Computed values

bare non-crystalline InGaZnO4, surface In atom (bonded to 3 O, and to C of the adsorbate; 0.5 Å below the adsorbate-free surface's top heavy atom) beside reacted ZnMe2 (split into CH3Zn (on O) and CH3 (on In)), adsorbed at a surface density of 0.86 × 10¹⁴ per cm² | r²SCAN+rVV10 (remark: one small patch, and a learned potential made the glass; other products may be lower) | smallest bonded In–O distance: 2.07 Å | longest In–O bond length: 2.12 Å | length of the In-C bond to the adsorbed species: 2.14 Å
t-BaTiO3, 180° domain wall, (110) wall plane, at -2% biaxial strain perpendicular to the polar axis | r2SCAN meta-GGA (remark: the same calculation in r2SCAN+rVV10 missed its lab check) | domain-wall width, defined as 2ξ of the fitted tanh profile: 3.0 Å
gas-phase dissociative ionization e⁻ + Ru(iPrCp) → Ru⁺ + iPrCp + 2 e⁻ | r²SCAN-D4//ωB97X-D3(BJ) (remark: not checked against measurements; an atom's spin-orbit lowering may be too small) | reaction threshold energy from thermochemistry at 0 K: 10.62 eV
gaseous Sb(SiH3)3, name: tris(silyl)antimony | r²SCAN-D4//ωB97X-D3(BJ) (remark: not checked against measurements) | vertical ionization energy: 8.83 eV | adiabatic ionization energy: 7.82 eV | adiabatic EA: 0.43 eV | vertical electron detachment energy of the anion: 1.56 eV
bare (111) face of copper, reaction Hf(NMe2)4 → C8H23HfN4* + H* (by C-H scission; Hf(NMe2)4 = tetrakis(dimethylamido)hafnium) at a full inhibitor layer of (dimethylamino)dimethyl(octyl)silane (bound by SiMe2(nOct)(NMe2) → SiC12H28N* + ½ H2; 1.3 per nm²), in-plane cell area 1.48 nm² | optB88-vdW//r²SCAN+rVV10 (remark: not checked against measurements; an unconfirmed saddle; the inhibitors move aside, over an unknown barrier) | TS energy relative to separated reactants: 0.28 eV | activation energy from the adsorbed state: 1.28 eV
AlN(10-10) surface with one OH on every surface Al atom and one H on every surface N atom, etch step *Al + *OH + HCl(g) → *Al-Cl + H2O(g) (HCl turning OH into H2O), A_cell = 0.93 nm² | transition-state theory on r²SCAN+rVV10 (remark: not checked against measurements; a higher saddle may lie on the way; the saddle covers only a later part of the step; the surface is metastable, as it has a lower form) | log10 of the elementary-step rate per free surface site in s⁻¹ from the gas at p = 1 Torr and T = 25 °C: 1.9 | log10 of the elementary-step rate per free surface site in s⁻¹ from the gas at p = 1 Torr and T = 250 °C: 1.8 | log10 of the elementary-step rate per free surface site in s⁻¹ from the gas at p = 1 Torr and T = 600 °C: 1.9 | log10 of the first-order rate constant (s⁻¹) for crossing the barrier from the path's starting structure at 25 °C: 1.0 | log10 of the first-order rate constant (s⁻¹) for crossing the barrier from the path's starting structure at 250 °C: 6.1 | log10 of the first-order rate constant (s⁻¹) for crossing the barrier from the path's starting structure at 600 °C: 8.8
L21 MgNi2Sn | HSE06 hybrid DFT (remark: not checked against measurements) | Fermi surface area (both spin channels included): 37.4 Å⁻² | mean Fermi velocity v_F: 9.77 ×10⁵ m/s | g(E_F), electronic density of states per atom at the Fermi level: 0.342 states/(eV atom)
gas-phase ion-pair formation e⁻ + AlPhCl → AlCl⁻ + Ph⁺ + e⁻ | ωB97M-V//ωB97X-D3(BJ) (remark: not checked against measurements) | reaction threshold energy from thermochemistry at 0 K: 9.81 eV
hcp magnesium metal (No. 194), at the r2SCAN equilibrium geometry | r²SCAN + Boltzmann transport with a constant mean free path (remark: this method missed its lab check; a component's sign depends on the scattering that is assumed; the bands' parts of the mean Hall coefficient nearly cancel, so unequal scattering could change even its sign) | initial slope dρ_H/dB of the ordinary Hall resistivity for B ∥ a at 295 K (negative if electron-like): -0.169 ×10⁻¹⁰ m³/C | ordinary Hall coefficient R_0 in the low-field limit (T = 295 K, H ∥ c, negative for electrons): 0.099 ×10⁻¹⁰ m³/C | ordinary R_H at 295 K (low-field limit, directional average, negative if electron-like): -0.079 ×10⁻¹⁰ m³/C
α-quartz silicon dioxide, B atom occupying a Si lattice site (BSi), dopant-favourable growth limit, (Δμ_B, Δμ_Si) = (-4.7, -6.86) eV with respect to the elements | r²SCAN with HSE06 band edges (remark: an unsure finite-size correction; not checked against measurements) | charge-state +3 formation energy (E_F at the VB maximum): 2.21 eV
t-Hf0.5Zr0.5O2 (001) slab in vacuum (P42/nmc, 6 cation layers), indexed with a = 3.6 Å, b = 3.6 Å, c = 5.2 Å, alternating Hf/Zr layers, coverage of 1 NH3 per 26 Å² surface cell on each side | PBEsol on r²SCAN+rVV10 geometries (remark: not checked against measurements; the film left that phase as it relaxed, and what it became depends on the search; sensitive to the arrangement of H) | size of the vacuum-level shift from one face to the other: 0.00 eV
amorphous Ga-Zn-O with Ga:Zn = 1:5, O atom (of a hydroxyl; neighbours Zn at 2.02 Å (which has 4 O), Zn at 2.08 Å (4 O), Zn at 2.15 Å (4 O); H at 0.973 Å; 0.97 Å from the defect) at interstitial H (charge -1; as a hydroxyl; nearest metals Zn at 2.4 Å, Zn at 2.4 Å, Zn at 2.4 Å, Ga at 2.9 Å and Zn at 2.9 Å) | r2SCAN meta-GGA (remark: such values missed their lab check; a learned potential made the glass; metals trap two of the electrons, and in HSE06 such forms are almost never as stable as charge +1) | ¹⁷O NMR quadrupolar coupling parameter C_Q: -5.60 MHz | η (EFG): 0.20
bilayer of WSSe (Se-W-S from the bottom) on WSSe (S-W-Se from the bottom) sliding from AbA BaB to AbA CbC stacking, stacking order: bottom → top, anions: uppercase | optB86b-vdW (remark: not checked against measurements; sensitive to the choice of valence shells) | interlayer binding energy for AbA BaB stacking: 25.50 meV Å⁻² | sliding energy barrier from AbA BaB stacking: 30.73 meV per unit cell | E_barrier/area for interlayer sliding from AbA BaB: 3.398 meV Å⁻² | interlayer sliding barrier starting from AbA CbC stacking: 1.65 meV per unit cell | maximum shear stress along the interlayer sliding path out of AbA BaB: 677 MPa
amorphous Si3N4 with surface densities of 4.3 NH2 and 4.3 NH per nm², reaction N-H* + Ru(tmm)(CO)3 → N-Ru(CO)3(tmm·H)* (Ru(tmm)(CO)3 = tricarbonyl(trimethylenemethane)ruthenium) at a full inhibitor layer of butyltrihydroxysilane (bound by Si(nBu)(OH)3 + NH2* → SiC4H11O3* + NH3; 3.4 per nm²), supercell area 1.16 nm², p_gas = 10 Pa | transition-state theory on rev-vdW-DF2//r²SCAN+rVV10 (remark: not checked against measurements; from a constrained structure, not a true saddle; its edge-sharing tetrahedra may be unusually reactive; one patch of a glass that a learned potential made; the slab has a lower form; with estimated vibrations) | log10(k/s⁻¹) from the adsorbed state at 250 °C: -30.7
gas-phase dissociative electron attachment e⁻ + GeCl3(Me-amd) → GeCl3 + Me-amd⁻, Me-amd: N,N'-dimethylacetamidinato | B2GP-PLYP-D3(BJ)//ωB97X-D3(BJ) (remark: not checked against measurements) | reaction threshold energy from thermochemistry at 0 K: 1.77 eV
bare tetragonal W2N(001), of the β-Mo2N type, etch step Cl2(g) → Cl (on 1 W) + Cl (on 2 W) (Cl2 breaking its Cl-Cl bond), 1.46 nm² slab cell | r²SCAN+rVV10 (remark: not checked against measurements; no saddle was found; the surface is metastable, as it has a lower form) | E_TS − E_IS: 0.00 eV
coherent epitaxial Ru film on Mo(100), 3 ML | r²SCAN+rVV10 (remark: the slab's magnetism may be an artefact) | Φ: 4.07 eV | nearest-neighbor distance from the first layer to substrate Mo: 2.63 Å | average Bader charge of the first-layer atoms: -0.39 e | absolute Hirshfeld spin moment per atom of the top layer: 0.77 μB | ε_d − E_F (top layer): -1.55 eV
Pd4 cluster on Ru(0001), lowest-energy geometry found, no chemical reaction with the support | GGA-PBEsol (remark: the same calculation in r2SCAN+rVV10 missed its lab check; a larger cell may hold a lower, longer shape) | E_b = [n E_adatom/slab − E_cluster/slab − (n − 1) E_slab]/n: 0.28 eV | E_detach (one atom to an isolated adatom): 0.42 eV | E/atom above the bulk metal: 0.05 eV | average binding energy per atom of the supported cluster, free-atom reference (positive = bound): 4.39 eV | energy required to break up into separate 2- and 2-atom clusters on the surface: 0.63 eV
aqueous conversion of [Fe(C2O4)(H2O)4] (octahedral, quintet, ligand bound by 2 carboxyl O) to [Fe(C2O4)(H2O)5] (pentagonal bipyramidal, quintet, ligand bound by 2 carboxyl O), balanced by liquid water; ligand, in any protonation state: oxalate | ωB97M-V/SMD//B3LYP-D4 with no outer waters (remark: not checked against measurements) | ΔG° at 25 °C: 26.2 kJ mol⁻¹
4H-silicon carbide, Si-vacancy-assisted migration of Si-site B, path: the lowest for long-range travel within one plane, charge 0 | DD-r²SCAN (remark: a rival form or path lies close; the supercell may bias an open shell's anisotropy; not checked against measurements) | strain derivative of the migration barrier for biaxial strain in the (001) plane (tensile positive): -298 meV/% | smallest signed change in migration barrier per unit tensile strain over all orientations, uniaxial stress along [100]: -257 meV/% | max. dE_m/dε over orientations (uniaxial stress ∥ [100], tensile ε > 0): -49 meV/%
gas-phase reaction MoCp2 + SiH3OH → MoH(OSiH3)Cp2, second reactant: a molecular model of a lone silanol, in its smallest model; surface modeled: silica | ωB97M-V//ωB97X-D3(BJ) (remark: not checked against measurements) | enthalpy of activation at 298 K (triplet pathway, from separated reactants): 106.7 kJ mol⁻¹
one V atom on free-standing monolayer 1T-SnS2 with one S vacancy in the upper face | r²SCAN+rVV10 (remark: this method missed its lab check) | binding energy at the most stable site, relative to the free atom (positive = bound): 6.44 eV | E_TS − E_free atom for penetration through the sheet: -3.73 eV | energy change on moving one V atom from the bulk to its most stable site: -1.53 eV | energy relative to bulk V at the transition state for passing through: 1.19 eV | energy at the most stable site relative to an adatom on the pristine sheet: -1.93 eV | transition-state energy of through-layer migration, adatom on the pristine layer as reference: 0.78 eV
C (carbon) (No. 227), substitutional Ag (AgC), most stable configuration of each charge state | HSE06 hybrid DFT | hydrostatic strain-induced shift in formation energy for charge state q = 0 at ΔV/V = -1.5%: 610 meV | hydrostatic strain-induced shift in formation energy for charge state q = 0 at ΔV/V = +1.5%: -595 meV | formation energy relative to the unstrained crystal at -2% biaxial strain in the (001) plane, most stable orientation, defect charge 0: 1428 meV | formation energy relative to the unstrained crystal at +2% biaxial strain in the (001) plane, most stable orientation, defect charge 0: -1396 meV | formation enthalpy change of the defect in charge state 0 with uniaxial loading along [110] to -1% strain, preferred orientation: 348 meV | formation enthalpy change of the defect in charge state 0 with uniaxial loading along [110] to +1% strain, preferred orientation: -350 meV
t-HfO2 (001) slab in vacuum (P42/nmc, 6 cation layers), planes indexed in a 3.6 × 3.6 × 5.2 Å lattice, strained by +3% along both in-plane axes, bare surfaces, constrained to retain its symmetry | r²SCAN+rVV10 (remark: not checked against measurements; keeps its phase only while its symmetry is held) | CN_eff (cation layer 1 from the surface, two-face average): 4.6 | CN_eff (cation layer 2 from the surface, two-face average): 5.7 | CN_eff (cation layer 3 from the surface, two-face average): 6.1